crystal  system  theory  closest nonbonded contact between adsorbate Ge and surface H [Å]  largest change in germanium-hydrogen bond length on adsorption [Å]
GeH₄ on the fully Si–H terminated 4H-SiC(0001) surface  molecular adsorption, coverage 1.02 nm⁻²  r2SCAN+rVV10  3.40  0.002